Calculated properties

formula & symmetry & case & functional & remark & surface energy [J m-2] \\
\hline
La2Fe2Al2C & C2/m & (010) surface, 8.4 Å film & MACE-MPA-0 (machine-learned potential) & - & 1.18 \\
PtAu3(11-20) & P-6m2 & film 7.0 angstroms in thickness & HSE06 & doubtful: it includes the strain energy of another functional's geometry & 1.21 \\
Ca4N2BrI(11-20) & R-3m & film 9.3 angstroms in thickness & HSE06 & - & 0.73 \\
Sr2PdO4(010) & Pbam & film 14.6 angstroms in thickness & MACE-MPA-0+D3(BJ) (machine-learned potential) & - & 1.70 \\
PdIn2(010) & Fddd & film 4.9 angstroms in thickness & WC & doubtful: it includes the strain energy of another functional's geometry & 0.99 \\
sigma-nickel diphosphate(010) & - & film 4.9 angstroms in thickness & HSE06 & not the ground state & 0.60 \\
Cd2SSe & I-42d & (110) surface, 6.3 Å film & PET-OMAD-S+D3(BJ) (machine-learned potential) & - & 0.63 \\
AgIBr2(100) & C2/m & film 3.7 angstroms in thickness & SevenNet-0+D3(BJ) (machine-learned potential) & - & 0.18 \\
CaZn2P2(10-11) & P-3m1 & film 6.1 angstroms in thickness & r2SCAN & - & 1.04 \\
TaNbN2(100) & Imm2 & film 7.2 angstroms in thickness & PBEsol & - & 3.61 \\
NbV4W5(110) & P4/mmm & film 4.4 angstroms in thickness & PBEsol & - & 3.16 \\
HfZrTa2Si2(100) & I4mm & film 7.6 angstroms in thickness & r2SCAN+SOC & doubtful: it includes the strain energy of another functional's geometry & 2.60 \\
MoPt2SiGe2(110) & Pmc2_1 & film 9.9 angstroms in thickness & r2SCAN+rVV10+SOC & doubtful: it includes the strain energy of another functional's geometry & 2.07 \\
KAg2VO4(100) & I-42m & film 5.8 angstroms in thickness & HSE06 & - & 0.31 \\
Ba5Ca(101) & P4/mmm & film 13.7 angstroms in thickness & vdW-DF-cx & doubtful: it includes the strain energy of another functional's geometry & 0.74 \\
KMnSbI6 & P312 & (11-20) surface, 11.3 Å film & MACE-MPA-0 (machine-learned potential) & - & 0.08 \\